Simulation summary

- SrPdCuGa2 in P4/nmm, #129: r²SCAN average atomic basin volume of strontium from Bader analysis 18.3 Å^3, average atomic basin volume of palladium from Bader analysis 21.5 Å^3, average atomic basin volume of copper from Bader analysis 18.7 Å^3, average atomic basin volume of gallium from Bader analysis 18.6 Å^3